Computed values

one-shot HSE06 on r2SCAN+rVV10 orbitals and geometries gives a free-standing rutile (P42/mnm) TiO2(101) slab with 6 cation layers (2×1 cell, with 1 × (O replaced by 2 F) on each face per 50 Å² cell) (remark: not checked against measurements; these methods wrongly put other TiO2 phases below rutile) an energy relative to the bulk rutile (P42/mnm) phase and free HF and H2O at 0 K of 125.1 meV per cation.